Simulation summary

With DFT-PBEsol, we obtain for the Sn_Mg⁰ defect (site 1 of 2) in ordered MgSn0.5Si0.5N2 [I-4] (32-atom supercell, referenced to the pure elements) an E_form of 4.5 eV.
With DFT (LDA), we obtain for a neutral Ni-on-Si antisite (site 1 of 5) in Co4NiSi10 [C2/m] (45-atom cell, from the pure elements) an E_form of 1.3 eV.
With SevenNet-0 (machine-learned potential), we obtain for the Cu_i⁰ defect in ordered Mg0.5Zn0.5O [P3m1] (36-atom supercell, referenced to the pure elements) an E_form of 3.6 eV.
With RPBE, we obtain for the V_Sb⁰ defect in Na3SbO3 [I-43m] (28-atom supercell, referenced to the pure elements) (remark: doubtful: it includes the strain energy of another functional's geometry) an E_form of 7.2 eV.
Calculations on the V_Nb⁰ defect in AlB2-type NbB2 [P6/mmm] (24-atom host supercell, Nb-rich regime) with MACE-MPA-0 (machine-learned potential) yield an E_form of 3.3 eV.
Calculations on the V_N⁰ defect (next to 4 Al) in Al2GaN3 [P3m1] (24-atom supercell, referenced to the pure elements) with WC (remark: doubtful: it includes the strain energy of another functional's geometry) yield an E_form of 6.0 eV.
With LAK, we obtain for a neutral Nb interstitial in Nb5Se4 [I4/m] (27-atom cell, Nb-rich) (remark: doubtful: it includes the strain energy of another functional's geometry) an E_form of 3.5 eV.
Calculations on a neutral N interstitial in AlB2-type TiB2 [P6/mmm] (24-atom cell, Ti-rich) with PET-OMAD-S (machine-learned potential) yield an E_form of 3.8 eV.